We ran MACE-MPA-0 (machine-learned potential) on tetragonal AuSbO₄ (I4̄, no. 82) (remark: doubtful: it relaxed to a cell whose proportions differ from the given one's by over 8%) and found that its formation energy is -0.77 eV per atom.
When tetragonal TiNb₂Ru₅Al₂ (P4/mmm, no. 123) is calculated with PBEsol, the lowest optical phonon at the zone centre (negative if imaginary) is 67.47 cm⁻¹, the resistivity from phonons at 300 K (in the basal plane) is 12.66 μΩ cm, the resistivity from phonons at 300 K (along c) is 29.39 μΩ cm, the electron-phonon coupling constant λ is 0.325 and the electrons' mean free path at 300 K is 14.73 nm.
We ran AM05 on tetragonal YRu₂GaSi (I4mm, no. 107) and found that its density of states within about 0.2 eV of the Fermi level is 0.528 states/eV per atom.
We ran PBEsol+DMFT on FePtNi (I4mm) (+2.4% biaxial strain in the (110) plane) and found that its largest lasting moment of a d shell in the paramagnet is 2.622 μB and its largest instantaneous moment of a d shell is 2.834 μB.
We ran SevenNet-0 (machine-learned potential) on monoclinic Pb₂Sb₂O₇ (lead pyroantimonate) (C2/m, no. 12) (with the lattice vectors of Ca₂Sb₂O₇) (remark: without LO-TO splitting) and found that its highest zone-center phonon frequency is 846 cm⁻¹.
When BaSr2CoSi2O8 (P-3m1) is calculated with PBEsol, the formation energy is -2.71 eV per atom.
We ran PBEsol on tetragonal Al₆P₂As₃Sb (P4̄m2, no. 115) (remark: without LO-TO splitting) and found that its highest zone-center phonon frequency is 431 cm⁻¹.
When monoclinic Sr₂Nb₂O₇ (strontium pyroniobate) (C2/m, no. 12) is calculated with PBEsol, the lowest optical phonon at the zone centre (negative if imaginary) is 84.45 cm⁻¹, the mean electronic relative permittivity is 3.467, the mean lattice thermal conductivity at 300 K is 2.953 W/(m K), the mean lattice thermal conductivity at 300 K with a single isotope of each element is 2.955 W/(m K) and the long-wavelength refractive index (mean over directions) is 1.862. Experimentally, Sr2Nb2O7 (Cmc21) has a refractive index of 2.17 (at 589 nm, greatest principal value).
When tetragonal Cr₃S₂ (I4/mmm, no. 139) is calculated with HSE12s, the density of states within about 0.2 eV of the Fermi level is 0.626 states/eV per atom.
When orthorhombic La₂Ir₂Ag (Immm, no. 71) (with the lattice vectors of La₂Ir₂Cu) is calculated with PBEsol, the density of states within about 0.2 eV of the Fermi level is 0.655 states/eV per atom, the Drude plasma energy (mean over directions) is 4.172 eV and the resistivity times mean free path, ρλ (mean over directions) is 14.36 10⁻¹⁶ Ω m².
When ZrAuZn2 (Fm-3m) is calculated with rSCAN, the formation energy is -0.32 eV per atom.
We ran r2SCAN on cubic ordered Hg₀.₂₅Zn₀.₇₅Se (P4̄3m, no. 215) and found that its lowest optical phonon at the zone centre (negative if imaginary) is 37.90 cm⁻¹ and its birefringence (extraordinary less ordinary index) is 0.000.